Computed values

At the DFT (PBEsol) level, the CrP(100) surface (space group No. 109) (6.0 Å film) (remark: doubtful) shows a mean density of states in a window of roughly ±0.2 eV centred on E_F of 0.720 states/eV per atom, a spin polarization P close to the Fermi level of -8.75 % and a largest single-site spin moment (m_max) of 2.343 μB.